crystal & space group & functional & Al-site bond length averaged over the 2 nearest neighbours [angstrom] \\
\hline
Sc4Ga3AlN8 & Pm & PBE & 1.915 \\